We ran r2SCAN+rVV10 on Cu2Se3 (Cmcm, orthorhombic) (+1.6% biaxial strain in the (010) plane) and found that its longest distance from Cu to its first shell of neighbours is 2.683 Å and its strain normal to the (010) plane is -1.920 %. When MoPt7 (I4/mmm, tetragonal) is calculated with MACE-MPA-0 (machine-learned potential), the bulk modulus is 262 GPa. When Mg3ZnV2O8 (R-3m, rhombohedral) (+2.4% uniaxial strain along [0001]) is calculated with DFT-HSE06, the net moment is 0.14 μB per atom. When KInCl3 (R3, rhombohedral) is calculated with PET-MAD-S 1.6+D3(BJ) (machine-learned potential), the elastic constant C44 is 8.66 GPa, the Poisson's ratio (Hill average) is 0.358, the longitudinal speed of sound in a polycrystal is 3.137 km/s, the transverse speed of sound in a polycrystal is 1.475 km/s and the elastic Debye temperature is 158.2 K. When a sheet of MgGe12 is calculated with DFT-r2SCAN, the energy of formation is 0.61 eV per atom. We ran TM on Pd2TeSeS2 (P2_1, monoclinic) and found that its calculated band gap is 0.79 eV. We ran HSE03 on BeCd3S4 (I-42m, tetragonal) and found that its calculated smallest direct gap is 2.510 eV and its hole mass (harmonic mean over directions) is 0.433 m_e. When Rb2CsRhF6 (Fm-3m, cubic) is calculated with DFT-HSE06 (remark: doubtful), the mean electron mass is 1.57 electron masses.